{"formula": "Ag₂Pd₄Ba", "sg": "I4/mmm", "xc": "r2SCAN", "reflectance trough wavelength [nm]": 510, "reflectance at the dip [%]": 42}
{"formula": "KLiVCl6", "sg": "C2", "xc": "r2SCAN+U+rVV10 shifted to the HSE06 gap", "refractive index extrapolated to infinite wavelength": 1.85, "optical permittivity ε_opt": 3.43, "589 nm refractive index": 1.96, "optical anisotropy Δn in the long-wavelength limit": 0.053, "birefringence (λ = 589 nm)": 0.078, "threshold energy for direct absorption of 1 per micrometer [eV]": 2.44}
{"formula": "Pd₃LaSe₄", "sg": "Pm3̄n", "xc": "r2SCAN", "stiffness coefficient c11 [GPa]": 131, "stiffness coefficient c12 [GPa]": 72.4, "stiffness coefficient c44 [GPa]": 26.7}
{"formula": "RbFeSe2", "sg": "C2/c", "xc": "r2SCAN+rVV10 shifted to the HSE06 gap", "refractive index extrapolated to infinite wavelength": 2.36, "optical permittivity ε_opt": 5.59, "589 nm refractive index": 2.73, "optical anisotropy Δn in the long-wavelength limit": 0.256, "birefringence (λ = 589 nm)": 0.422, "threshold energy for direct absorption of 1 per micrometer [eV]": 2.31}
{"formula": "SnPtTb", "sg": "P6̄2m", "xc": "r2SCAN", "bulk resistivity times mean free path along the axis where the product is largest [×10⁻¹⁶ Ω m²]": 49.6}
{"formula": "Ni₂Ti₂Zr", "sg": "P4/mbm", "xc": "r2SCAN", "absorptive part of the interband relative permittivity at 0.5 eV": 92, "absorptive part of the interband relative permittivity at 0.75 eV": 73, "absorptive part of the interband relative permittivity at 1 eV": 59, "absorptive part of the interband relative permittivity at 1.25 eV": 42, "absorptive part of the interband relative permittivity at 1.5 eV": 28, "absorptive part of the interband relative permittivity at 2 eV": 21}
{"formula": "Y₂Si₉B₃₆C", "sg": "Cm", "xc": "HSE06", "computed lowest direct bandgap [eV]": 2.09, "computed Eg^SOC [eV]": 1.86}
{"formula": "Ca₂VO₇As", "sg": "Cm", "xc": "r2SCAN", "stiffness coefficient c44 [GPa]": 50.2, "stiffness coefficient c55 [GPa]": 48.7, "stiffness coefficient c66 [GPa]": 33.8, "stiffness coefficient c15 [GPa]": -11.0, "stiffness coefficient c25 [GPa]": 23.6, "stiffness coefficient c35 [GPa]": 7.5}
{"formula": "AlMgLa₁₄", "sg": "P4/mmm", "xc": "r2SCAN", "bulk modulus K [GPa]": 27}
{"formula": "YbPrSe₃", "sg": "Cmcm", "xc": "r2SCAN+rVV10", "bulk modulus K [GPa]": 65}
{"formula": "BiFrS₂", "sg": "R3̄m", "xc": "r2SCAN+rVV10", "number of electrons in occupied 6s states per Bi atom": 2.0, "barycentre of the filled part of the Bi 6s band referenced to the valence band edge Ev [eV]": -9.53, "number of electrons in occupied 6p states per Bi atom": 2.1, "number of electrons in occupied 3p states per S atom": 4.9, "barycentre of the filled part of the S 3p band referenced to the valence band edge Ev [eV]": -1.63}
{"formula": "Sc₆BS₅", "sg": "C2/m", "xc": "r2SCAN", "width of the photon-energy range with hyperbolic dispersion [eV]": 0.00, "mean imaginary dielectric constant ε₂ due to interband transitions at wavelengths of 800 to 2500 nm": 6.0}